[PET-OMAD-S+D3(BJ) (machine-learned potential)] trigonal HfAsI (space group P3m1), +2% equibiaxial strain in (0001): strain energy = 6.673 meV atom⁻¹, average in-plane normal stress (+ tensile, − compressive) = 2.040 GPa